DFT results

H interstitial near SiO2 on both polar faces of Al0.25Ga0.75N, a-SiO2/Al0.25Ga0.75N(000-1) (N face) interface 2, 2.4 Å into the a-SiO2, 1 O bonded at q = +1, 1 Ga bonded at q = -1
functional: HSE06
remark: one site in one model; shallow levels aren't counted; its depth differs with its charge
most stable defect charge state with the Fermi energy at the valence-band maximum of Al0.25Ga0.75N: 1 e
q (E_F at Al0.25Ga0.75N CBM): -1 e